Calculated properties

compound; symmetry; case; theory; remark; result
BeMg5SSe5; R3; -; r²SCAN; without LO-TO splitting; highest optical phonon frequency at Γ 437 1/cm
AlIn3P2Sb2; P-4m2; -; r²SCAN; -; mean atomic volume 28.5 Å^3/atom
AgTi; P4/mmm; -; SG4; -; calculated electronic band gap 0.00 eV
AlCuCo; I4mm; -0.75% strain applied along the [100] axis; r²SCAN; -; calculated electronic band gap 0.00 eV
IrSi2; Fm-3m; -; PBEsol; -; "DOS within ~0.2 eV of E_F 0.321 states/eV per atom; mean Fermi speed 8.249 10⁵ m/s; G_Hill 25.31 GPa; modulus of elasticity (Hill average) 72.81 GPa; C11 215.6 GPa; C12 187.0 GPa"
Ga2InTe4; Pm; -; MACE-MPA-0 (machine-learned potential); doubtful: it includes the strain energy of another functional's geometry; E_form -0.27 eV/atom
Ir2RbCs3Cl2Br10; Pmm2; -; BEEF-vdW; -; "DOS within ~0.4 eV of E_F 0.655 states/eV per atom; near-E_F spin polarization -38.10 %; maximum spin magnetic moment on a single atom 0.593 μB"
CuPdPtMo; F-43m; -; HSE06; -; calculated electronic band gap 0.00 eV